crystal  symmetry  functional  volume [Å^3/atom]
Pd2GaAl2  C2/m  r2SCAN+rVV10  15.8